DFT results

- 4H-carborundum, Sc substituting for Si complexed with Cl substituting for C, 4H polytype, charge +1, spin 1/2, on the quasi-cubic site of C and the quasi-cubic site of Si, about Cs symmetry, nucleus: C with 4 Si at 1.87 to 1.89 Å, 4.37 Å from the atom with the most spin, mean of 2 alike: r2SCAN on HSE06 geometries local spin population from Voronoi analysis 0.016 electrons